First-principles data

When CdHg6Se5Te2 (R3m) is calculated with HSE06, the E_f is -0.3 eV atom⁻¹.
We ran HSE06 on ZrV3P2 (I4mm) and found that its lowest optical-branch frequency at the BZ center (negative for an imaginary mode) is 127.2 1/cm.
When HfPt2Ga (P63/mmc) (-0.75% biaxial strain in the (11-20) plane) is calculated with PBEsol, the average volume per atom is 17 Å^3/atom.
When Al5N4P (Imm2) is calculated with AM05, the average volume per atom is 12 Å^3/atom.
When W3Ta2Ti (P4/mmm) is calculated with AM05 (remark: doubtful: it includes the strain energy of another functional's geometry), the E_f is 0.0 eV atom⁻¹.
When ScTiV2P2 (I4mm) (on the lattice of ScZrV2P2) is calculated with OFR2, the DOS within ~0.2 eV of EF is 0.417 states/eV per atom.
We ran PBEsol on AgCa2As (Fm-3m) and found that its compression modulus is 51 GPa.
When Ga2InTe2Se (Cm) is calculated with r2SCAN+D3(BJ), the theoretical VBM–CBM gap is 1.2 eV.
We ran DD-r2SCANH on ZnAg2GeS3Te (Cm) and found that its theoretical minimum direct band gap is 1.248 eV.
When ordered Mg0.25Cd0.25Zn0.5 (I4/mmm) (constrained to the MgAuZn2 lattice) is calculated with PBEsol, the lowest optical-branch frequency at the BZ center (negative for an imaginary mode) is 132.6 1/cm.
When Sc4N2O3 (C2/m) is calculated with MACE-MPA-0 (machine-learned potential) (remark: without LO-TO splitting), the highest-frequency Γ mode without LO–TO splitting is 704 1/cm.
When VAl2 (Cmmm) is calculated with PET-OMat-S (machine-learned potential), the compression modulus is 121 GPa.
When ordered MgBr0.5I1.5 (Pm) (+3% uniaxial strain parallel to [010]) is calculated with MACE-MPA-0+D3(BJ) (machine-learned potential) (remark: without LO-TO splitting), the highest-frequency Γ mode without LO–TO splitting is 270 1/cm.
In experiments on unstrained Au (Fm-3m), the band gap is 0 eV (a metal, no gap). We ran HSE06 on Au (Fm-3m) (-0.75% uniaxial strain along [111]) and found that its theoretical VBM–CBM gap is 0.0 eV.
When ordered TiSe0.5S0.5 (Imma) (constrained to the Zr2SeS lattice) is calculated with r2SCAN, the lowest optical-branch frequency at the BZ center (negative for an imaginary mode) is -114.7 1/cm.
When SrCa2Ga (P4/mmm) is calculated with HSE12s, the theoretical VBM–CBM gap is 0.0 eV.
We ran HSE06 on PdZnTi4 (Cmmm) and found that its E_f is -0.4 eV atom⁻¹.
When ordered PbGe0.5Si3.5 (Imm2) is calculated with PBEsol, the compression modulus is 70 GPa.
When alpha-ThSi2-type LaGe2 is calculated with PBEsol, the DOS within ~0.2 eV of EF is 0.389 states/eV per atom.
We ran r2SCAN on In3CsBr4 (Cmmm) and found that its lowest optical-branch frequency at the BZ center (negative for an imaginary mode) is -54.45 1/cm, its ε∞ (isotropic average) is 4.397 and its mean long-wavelength refractive index is 2.097.
We ran r2SCAN+D3(BJ) on NiNO2F6 (Cmmm) (at a pressure of 1.5 GPa) (remark: without LO-TO splitting) and found that its highest-frequency Γ mode without LO–TO splitting is 2442 1/cm.
When ordered Sc0.5Al0.5N (R3m) (biaxially strained by +2% in the (0001) plane) is calculated with PBEsol, the energy difference ΔE with respect to the unstrained lattice is 9.446 meV per atom and the mean in-plane stress (negative in compression) is 6.088 GPa.
We ran r2SCAN on ordered CdS0.25Se0.75 (Cm) and found that its lowest optical-branch frequency at the BZ center (negative for an imaginary mode) is 34.72 1/cm.
Measurements on InP (F-43m) find a band gap of 1.34 eV (zincblende, 300 K). We ran rMS-RPBEl on zinc-blende InP and found that its theoretical minimum direct band gap is 0.802 eV.